GGA-PBEsol gives B2 NiMn (space group Pm-3m) a formation enthalpy of 0.04 eV atom⁻¹.
r²SCAN+D3(BJ) gives BiAuF<sub>4</sub> (space group Cmmm, no. 65) a theoretical lowest direct bandgap of 0.719 eV.
GGA-PBEsol gives WGe<sub>2</sub> (space group I4/mmm, no. 139) an atomic volume of 14.9 Å^3/atom.
GGA-PBEsol predicts that Zn<sub>2</sub>HgCdTe<sub>4</sub> (space group R3m, no. 160) (ε<sub>biax</sub> = +0.75% in the (0001) plane) has an E(ε) − E(0) of 0.786 meV/atom and a mean in-plane stress (negative in compression) of 0.603 GPa.